compound & space group & measured & method & result \\
\hline
KTiNbO$_{5}$ & P2$_{1}$/m & KTiNbO5 (Pnma): band gap = 3.6 eV (powder) & HSE06 & calculated least direct gap 4.64 eV \\
BiTh$_{3}$Se$_{4}$Br & Pm & - & HSEsol & calculated least direct gap 0.16 eV; density 9.25 g/cm³ \\